According to DFT (PBE), orthorhombic GaLiSSe (I2$_{1}$2$_{1}$2$_{1}$) has a volume of 22 Å³ per atom.